Simulation summary

HfTi2SiC4 (P3m1, trigonal), (0001)-plane biaxial strain: +1.6% | r2SCAN+D3(BJ)-ATM | cell volume per atom: 13.1 A^3/atom
MgY2Au (P4/mmm, tetragonal) | DFT-LDA | cell volume per atom: 23.0 A^3/atom
LaAgPdIn (R3m, rhombohedral) | GGA-PBEsol | cell volume per atom: 22.5 A^3/atom
BaZn2Al (R-3m, rhombohedral) | DFT-LDA | cell volume per atom: 23.0 A^3/atom
Ca2WO5 (C2, monoclinic) | PET-OMAD-S (machine-learned potential) | cell volume per atom: 14.8 A^3/atom
Ti2VC (P6_3/mmc, hexagonal) | PET-OMat-S (machine-learned potential) | cell volume per atom: 13.4 A^3/atom
La2CuGe (Fm-3m, cubic) | DFT-LDA | cell volume per atom: 23.6 A^3/atom
SrAuCuSi2 (I-4m2, tetragonal) | HSE12s+SOC | cell volume per atom: 18.6 A^3/atom
CaAl2Te4 (I422) | HSE | cell volume per atom: 31.7 A^3/atom
LuGaAl2Se6 (R3m) | DFT-LDA | cell volume per atom: 23.4 A^3/atom
HfTa2S5Se (P3m1, trigonal) | r2SCAN+D3(BJ)+SOC | cell volume per atom: 20.7 A^3/atom
Hf5Te (C2/m, monoclinic) | MACE-MPA-0 (machine-learned potential) (remark: doubtful: it relaxed to a cell whose proportions differ from the given one's by over 8%) | cell volume per atom: 22.2 A^3/atom
ilmenite ZnSnO3 | rigid-ion Morse (force field) | cell volume per atom: 11.2 A^3/atom
MgHg2Se2Te (Cmc21) | PET-OMat-S (machine-learned potential) | cell volume per atom: 31.4 A^3/atom
YGa2AlN4 (Pm) | SCAN | cell volume per atom: 12.6 A^3/atom
Ti6AuTe2 (P-62m) | PET-OMAD-S (machine-learned potential) | cell volume per atom: 17.9 A^3/atom